| Formula | Theory | Remark | Result |
|---|---|---|---|
| Sn-ended CaSnO3(010) with an Ag(111) overlayer | r2SCAN+rVV10 | this method failed a lab check: a work of adhesion's change between two substrates | reversible work per unit area to separate the interface into two free surfaces 1.23 J m⁻²; work of adhesion (limited to the metal's work of cohesion) 1.23 J m⁻²; contact angle (CA) 90.4 deg |
| 1L-WTeS/1L-WTeSe | r2SCAN+rVV10 with HSE06 band edges | - | conduction band discontinuity ΔEc (positive if higher in WTeS) -0.445 eV |
| 1L-GeS/1L-MoTe2 | r2SCAN+rVV10 with HSE06 band edges | this method failed a lab check: barrier for holes | valence band discontinuity ΔEv (positive if higher in MoTe2) 0.372 eV |
| NdTe(100)/LaS(100) interface | r2SCAN+rVV10 | - | work per unit area to separate the interface into two free surfaces 0.655 J m⁻²; shortest interfacial contact distance 3.29 angstrom; Φ(NdTe) − Φ(LaS) 1.35 eV |